Task: estimate the r2SCAN+rVV10 result for ordered SnSe0.75S0.25 in Pm, #6.
Answer: mean Bader basin volume V_Bader of Sn 23.9 Å^3, mean Bader basin volume V_Bader of Se 29.8 Å^3 and mean Bader basin volume V_Bader of S 27.5 Å^3

Task: estimate the hybrid DFT (HSE06) result for K2CeCl6 in C2/m, #12.
Answer: calculated bandgap 3.36 eV

Task: estimate the DFT (r2SCAN) result for Ca2Os2Ge2C in C2/m.
Answer: minimum osmium–carbon bond distance d_min 1.87 Å, minimum osmium–germanium bond distance d_min 2.46 Å and minimum calcium–carbon bond distance d_min 2.70 Å

Q: What does r2SCAN+rVV10 give for RbBaNbS4 in P2_1/m, #11?
A: The single-crystal elastic constant C44 is 7.4 GPa, the single-crystal elastic constant C55 is 12.5 GPa, the single-crystal elastic constant C66 is 5.5 GPa, the single-crystal elastic constant C15 is -10.7 GPa, the single-crystal elastic constant C25 is -0.9 GPa and the single-crystal elastic constant C35 is 0.5 GPa.

Q: What does DFT (r2SCAN) give for L12 CrPd3 in Pm-3m?
A: The R at λ = 450 nm is 58 %, the R at λ = 550 nm is 55 %, the R at λ = 633 nm is 67 % and the R at λ = 650 nm is 70 %.

Q: What does DFT (r2SCAN) give for Ag4Cl3F in Pmmn, #59?
A: The electron effective mass along b is 0.32 m_e, the electron effective mass along the a axis is 0.39 m_e and the electron m* (∥ c) is 0.48 m_e.

Task: estimate the DFT (r2SCAN) result for Cu5Si in Amm2, #38.
Answer: 3d-projected local density of states at the Fermi level per eV per copper atom 0.086 and 3p-projected local density of states at the Fermi level per eV per silicon atom 0.29

Task: estimate the DFT (r2SCAN) result for PtAsS in P2_13, #198.
Answer: wavelength at the reflectance minimum 660 nm and dip reflectance 29 %

Task: estimate the DFT (r2SCAN) result for Mg3Pt3In2 in P6_3/mcm, #193.
Answer: platinum 5d occupation number per atom 9.3, occupied Pt 5d band center relative to the Fermi level -3.21 eV, indium 5s occupation number per atom 1.2, occupied In 5s band center relative to the Fermi level -6.56 eV, indium 5p occupation number per atom 2.5 and occupied In 5p band center relative to the Fermi level -4.11 eV

Q: What does r2SCAN+rVV10 shifted to the HSE06 gap give for Na2AsTe2 in P212121?
A: The refractive index n (λ → ∞) is 2.75, the electronic part of the relative permittivity (ε_el) is 7.59, the refractive index at 589 nm is 3.30, the long-wavelength birefringence is 0.201, the 589 nm birefringence is 0.515 and the direct absorption edge (α = 1 μm⁻¹) is 1.76 eV.

Q: What does DFT (r2SCAN) give for Mn4CoPt15 in P4/mmm, #123?
A: The free-carrier plasma frequency is 5.45 eV, the r.m.s. Fermi speed is 4.82 ×10⁵ m/s, the product of electrical resistivity ρ and carrier mean free path λ is 8.98 ×10⁻¹⁶ Ω m², the minimum unscreened plasma frequency is 5.11 eV, the maximum plasma frequency is 5.62 eV and the product of resistivity and electron mean free path along the most favourable axis is 8.46 ×10⁻¹⁶ Ω m².

Task: estimate the DFT (r2SCAN) result for Rb2CuFe(CN)6 in I4/mmm.
Answer: formation energy -0.06 eV/atom

Task: estimate the DFT (r2SCAN) result for Ba2Mg16Zn in R3m, #160.
Answer: rigidity modulus 21.9 GPa, tensile modulus 53.8 GPa, ν 0.23, mass density 2.44 g cm⁻³, bulk modulus −V(∂P/∂V) 32.9 GPa and A_U 0.13

Q: What does r2SCAN+rVV10 give for Ba5As2OSe in Cmc21?
A: The electron density-of-states effective mass is 0.43 m_e, the electron effective density of states (Nc) at room temperature is 7.2e+18 per cm³, the energy distance from the lowest conduction band to the next is 0.59 eV, the hole effective mass m_p* is 0.47 m_e, the m_h* (DOS) is 0.63 m_e and the valence-band effective DOS at room temperature is 1.2e+19 per cm³.

Task: estimate the DFT (r2SCAN) result for Heusler ScAu2Al.
Answer: CIELAB lightness L* 80, CIE 1976 a* coordinate 3, color parameter b* 16 and C*_ab 16

Q: What does DFT (r2SCAN) give for Ca2YRh4Sb3 in P-4m2?
A: The yttrium 4d occupation number per atom is 2.2, the occupied Y 4d band center relative to the Fermi level is -2.69 eV, the rhodium 4d occupation number per atom is 8.6, the occupied Rh 4d band center relative to the Fermi level is -2.51 eV, the antimony 5s occupation number per atom is 1.5 and the occupied Sb 5s band center relative to the Fermi level is -10.28 eV.